{"compound": "CuPt-ordered Ga₂PAs", "system": "at a pressure of 0.5 GPa", "method": "r²SCAN", "electron effective mass [electron masses]": 0.14}
{"compound": "rhombohedral NiCdF₆", "space_group": "R3̄, no. 148", "system": "[0001] axis strained uniaxially by +1%", "method": "r²SCAN", "remark": "doubtful", "electron effective mass [electron masses]": 3.83}
{"compound": "Ca4Hf3O10", "space_group": "I4/mmm", "method": "r²SCAN", "electron effective mass [electron masses]": 0.54}
{"compound": "cubic ZnTiCl₆", "space_group": "Fm3̄m, no. 225", "method": "GGA-PBEsol", "remark": "doubtful", "electron effective mass [electron masses]": 1.94}
{"compound": "monoclinic CaSbO₃", "space_group": "C2/m, no. 12", "method": "GGA-PBEsol", "electron effective mass [electron masses]": 0.45}
{"compound": "orthorhombic strontium trisulfide", "space_group": "Aea2, no. 41", "system": "-1.2% (001) biaxial strain", "method": "vdW-DF3-opt1", "electron effective mass [electron masses]": 0.71}
{"compound": "triclinic C₁₈H₁₈Br₂N₂O₂", "space_group": "P1̄, no. 2", "system": "at a pressure of 1 GPa", "method": "sX-LDA", "remark": "doubtful", "electron effective mass [electron masses]": 1.84}
{"compound": "monoclinic Ga₂Al₄P₅As", "space_group": "Cm, no. 8", "system": "+2% (001) biaxial strain", "method": "GGA-PBEsol", "electron effective mass [electron masses]": 0.36}